We ran GGA-PBE on ordered Sc0.8In0.2N [C2/m, no. 12] and found that its static dielectric constant κ is 51.0.
We ran GGA-PBEsol on ordered Mg0.5Zn0.5O [Pmmn, no. 59] ((010) plane strained biaxially by +1%) and found that its static dielectric constant κ is 17.4.
We ran GGA-PBE on Al3P2As [P3m1, no. 156] and found that its static dielectric constant κ is 10.8.
When ZrMo2O8 [P-3m1] (-1.5% biaxial strain in the (0001) plane) is calculated with PBE+D3(BJ), the static dielectric constant κ is 11.5.
When ZrO2 [P42/nmc] (-2% biaxial strain in the (001) plane) is calculated with GGA-PBE, the static dielectric constant κ is 48.3. When unstrained ZrO2 (tetragonal, P42/nmc) is measured, the static permittivity is 26 (ceramic, 298 K, at 100 kHz).
We ran DFT-LDA on LiH [Fm-3m, no. 225] (+2% [111] uniaxial strain, lateral dimensions fixed) and found that its static dielectric constant κ is 14.6. As measured, unstrained LiH (Fm-3m) has a static permittivity of 12.9 (298 K, 7Li isotope).
When Ga3AsP2O12 [C2, no. 5] ((100) biaxial strain, ε∥ = +1.6%, ε⊥ = 0) is calculated with GGA-PBEsol, the static dielectric constant κ is 6.0.
When TiSiC2 [P3m1, no. 156] is calculated with r²SCAN, the static dielectric constant κ is 17.7.
We ran GGA-PBEsol on alpha-YbH2 (uniaxially strained by -1% along [100]) and found that its static dielectric constant κ is 9.2.
We ran GGA-PBE on HfZrO4 [P-4m2] (-2.25% biaxial strain in the (001) plane) (remark: doubtful) and found that its static dielectric constant κ is 49.8. When Hf0.5Zr0.5O2 (alloy, mixed orthorhombic/tetragonal) is measured, the static permittivity is 61 (298 K, 10 nm ALD film, oxygen-deficient (0.1 s ozone dose), 1 kHz, zero bias, small-signal capacitance).
When WMoSe4 [P-6m2] (+0.75% biaxial strain in the (0001) plane) is calculated with PBE+D3(BJ) (remark: doubtful), the static dielectric constant κ is 14.1.
We ran GGA-PBE on 4H-SiC (under 6 GPa) and found that its static dielectric constant κ is 10.4. Measurements on SiC (4H, P63mc) find a static permittivity of 10 (298 K, undoped).
When Ga2AlPAs2 [P3m1, no. 156] ((11-20) plane strained biaxially by +1.5%) is calculated with r²SCAN (remark: doubtful), the static dielectric constant κ is 12.1.
We ran GGA-PBE on ordered Mg0.5Hg0.5S [R3m, no. 160] (remark: doubtful) and found that its static dielectric constant κ is 13.1.
We ran GGA-PBEsol on ordered Ga0.5Al0.5P [P-4m2, no. 115] ((110) biaxial strain, ε∥ = +2.4%, ε⊥ = 0) and found that its static dielectric constant κ is 12.1.
When portlandite (CaH2O2) ((0001) biaxial strain, ε∥ = +4.5%, ε⊥ = 0) is calculated with PBE+D3(BJ), the static dielectric constant κ is 9.1.
We ran GGA-PBEsol on MgCdZnO3 [P3m1] (remark: doubtful) and found that its static dielectric constant κ is 18.4.
When beta-Si3N4 [P63/m] (started as P63) is calculated with GGA-PBE, the static dielectric constant κ is 8.2. When it is measured, the static permittivity is 7.9 (ceramic, hot-pressed, at 10 GHz).
When Li2ZrF6 [P-31m, no. 162] ((0001) plane strained biaxially by +1%) is calculated with GGA-PBEsol, the static dielectric constant κ is 10.0.
When ordered Cd0.5Zn0.5F2 [Cmmm, no. 65] (uniaxially strained by -1% along [100]) is calculated with GGA-PBEsol, the static dielectric constant κ is 8.1.
When KI [P63/mmc, no. 194] is calculated with GGA-PBE, the static dielectric constant κ is 5.9. In the lab, KI (Fm-3m) shows a static permittivity of 5 (298 K, at 94 GHz).
When ScGa4AlN6 [Cm, no. 8] is calculated with GGA-PBE, the static dielectric constant κ is 11.2.
We ran GGA-PBEsol on zinc-blende ZnTe ((001) plane strained biaxially by +2.25%) (remark: doubtful) and found that its static dielectric constant κ is 11.8. Experiment gives unstrained ZnTe (zincblende, F-43m) a static permittivity of 9.7 (300 K).
When BC2N [P2221, no. 17] (uniaxially strained by +2% along [001]) is calculated with GGA-PBEsol, the static dielectric constant κ is 6.8.